Calculated properties

| formula | space group | system | theory | remark | result |
|---|---|---|---|---|---|
| ordered Hf₀.₅Zr₀.₅O₂ | No. 7 | Al_Zr–N_O complex, polar orthorhombic phase, Hf and Zr in alternate (001) planes, charge +1, spin 1/2, on the O site with 1 Hf and 2 Zr at a mean 2.11 Å, about C1 symmetry, nucleus: Zr with 7 O at 2.09 to 2.31 Å, 3.13 Å from the atom with the most spin | HSE | the isotropic part is numerically unsure by about 3 MHz; the isotropic part lacks core polarization | ⁹¹Zr isotropic hyperfine coupling constant -16.6 MHz |
| Ti-alloyed polar Pca2₁ HfO₂ with Ti on 12.5% of cation sites | - | (001) epitaxial film, -2% biaxial strain, alloy modeled by one Hf₂₈Ti₄O₆₄ SQS, polarization reversal of 32 formula units along the lowest path found without constraints | GGA-PBEsol | not checked against measurements; the path passes a structure below both polar states | energy barrier to polarisation reversal, ΔEb 21.0 meV per formula unit |
| acac(ads) + HCOOH(ads) → Hacac(ads) + HCOO(ads) on Ir(100) | - | Hacac: acetylacetone (enol), acac: acetylacetonate | r²SCAN+rVV10//rev-vdW-DF2 | the same calculation in rev-vdW-DF2 missed its lab check; the barrier may be too low, as DFT didn't follow the whole path; a lower minimum lies just before the saddle | activation energy relative to the separately adsorbed reactants 0.02 eV |
| OH_ads → H_ads + O_ads on NiAl(100), Al-terminated | - | - | harmonic transition-state theory on rev-vdW-DF2 | this method missed its lab check on barriers | log10 of the forward rate constant in s⁻¹ at 200 °C 6.6; log10 of the forward rate constant in s⁻¹ at 300 °C 7.7; log10 of the forward rate constant in s⁻¹ at 400 °C 8.5; log10 of the reverse rate coefficient in s⁻¹ per surface site at 300 °C, for unit coverages of the reacting species 2.8 |
| hexagonal La₂O₃, clean (0001) surface | - | ordered monolayer of the thiol C8H18S (R-SH → RS* + H*, R = octyl, H* on a surface anion), packing density 2.99 molecules/nm², 2 per supercell | optB88-vdW on rev-vdW-DF2 geometries | this kind of calculation missed its lab check; such changes were mostly too negative; includes a rearrangement of the surface | work function shift relative to the uncoated surface, from the vacuum potential step in the absence of band bending -0.39 eV |
| tetragonal MoSi₂ (moly disilicide) | No. 139 | vacancy-mediated Rh diffusion, Rh on an Si site next to an Si vacancy, the lowest-energy complex having Rh shifted to Mo's site, μ limits set by elemental references or spontaneous vacancies, other phases excluded | optB86b-vdW on r²SCAN geometries | the same calculation in r2SCAN missed its lab check; may not be converged with the cell's size; an upper bound; diffusion in real samples may be far faster | diffusion activation energy at the equilibrium vacancy concentration under Mo-rich conditions 1.91 eV; diffusion activation energy at the equilibrium vacancy concentration under Si-rich conditions 2.60 eV |
| β-gallium sesquioxide | - | Ca_Ga, 6-coordinate Ga site, mean Ga–O bond length 2.00 Å, spin-only moments 1 μB (charge 0) and 0 μB (charge -1) | HISS | this method missed its lab check | (0/-) defect level above the top of the valence band 1.39 eV; (0/-) defect level below the bottom of the conduction band 4.00 eV |
| wurtzite beryllium monoxide | No. 186 | B_Be–V_O complex, charge +1, atom: B with 3 O at 1.53 Å, part of the defect | PBEsol ΔSCF on r²SCAN geometries | such values missed their lab check, which had only other elements | ΔEB(B 1s) relative to B_Be (q = +1) -1.70 eV |
| the aqueous equilibrium [WO(OH)3(H2O)2] + C2H4O2 ⇌ [WO(C2H3O2)(OH)2(H2O)2] + H2O | - | ligand, in any protonation state: acetate | LC-ωPBE-D3(BJ)/SMD//B3LYP-D4 with no outer waters | not checked against measurements, and ωB97M-V/SMD's mean absolute error on binding constants is 9.3 log units | decimal logarithm of the equilibrium constant K at 25 °C 3.3 |
| N_O near the a-Al₂O₃/a-InGaZn₄O₇ interface | - | 0.3 Å deep in the a-Al₂O₃ layer measured from interface 1, bonded to 1 Al, 1 Ga and 2 Zn | HSE | one site in one model; a metastable level; includes a wider rearrangement of the stack; not converged with the cell's size; this method missed its lab check | ε(+4/+3) − E_VBM, a-InGaZn₄O₇ 1.53 eV; depth of the (+4/+3) defect level below the conduction band edge of amorphous InGaZn₄O₇ 0.95 eV; ε(+4/+3) − E_VBM, a-Al₂O₃ 1.40 eV; depth of the (+4/+3) defect level below the conduction band edge of amorphous Al₂O₃ 4.04 eV; ε(+1/0) − E_VBM, a-InGaZn₄O₇ 1.28 eV; depth of the (+1/0) defect level below the conduction band edge of amorphous InGaZn₄O₇ 1.20 eV |
| MgO (magnesium monoxide) | - | Au_Mg, total magnetic moment 0 μB for q = +3 and 1 μB for q = +2 | r²SCAN | such energies were too low in their lab check | vertical emission energy for radiative capture of an electron by the defect in charge state +3 4.22 eV; E_abs for hole photoemission to the valence band from q = +3 (vertical) 1.47 eV |
| gaseous InMe3(thf) | - | name: trimethyl(tetrahydrofuran)indium | binary-encounter-Bethe (BEB) theory on G0W0 levels//ωB97X-D3(BJ) | this method missed its lab check | maximum total ionisation cross section by electron impact 27.5 Å² |